AM05 predicts that Li3AgB4C4 [P2/m, No. 10] (remark: doubtful: it includes the strain energy of another functional's geometry) has a formation energy of -0.15 eV/atom.
rSCAN predicts that Ge2Si [I4/mmm, No. 139] (remark: doubtful: it includes the strain energy of another functional's geometry) has a formation energy of 0.62 eV/atom.
AM05 predicts that PtNiSi2 [Pmn2_1, No. 31] has a formation energy of -0.63 eV/atom.
PET-MAD-S 1.6 (machine-learned potential) predicts that BiGaS2Te [Imm2] has a formation energy of -0.39 eV/atom.
PET-OMat-S+D3(BJ) (machine-learned potential) predicts that NaCl-type caesium bromide has a formation energy of -2.03 eV/atom. Experimentally, CsBr (cubic, Pm-3m) has a formation enthalpy of -405.4 kJ/mol (298 K).
DFT-PBE predicts that Mg3Cu2O5 [I4/mmm, No. 139] has a formation energy of -1.86 eV/atom.
PBE+U gives MgFe6O8 [Fm-3m] a formation energy of -1.59 eV/atom.
MACE-MPA-0 (machine-learned potential) gives InAg7O4 [P2/m] a formation energy of -0.23 eV/atom.
LAK gives Ge3SiO8 [P2/m, No. 10] (remark: doubtful: it includes the strain energy of another functional's geometry) a formation energy of -2.13 eV/atom.
DFT-PBEsol predicts that MoRhNi2 [P3m1] has a formation energy of 0.05 eV/atom.
PET-OMat-S (machine-learned potential) predicts that Li2CrTe2 [P-4m2, No. 115] has a formation energy of -0.55 eV/atom.
DFT-PBEsol predicts that MgGa2C2 [P-6m2] has a formation energy of 0.80 eV/atom.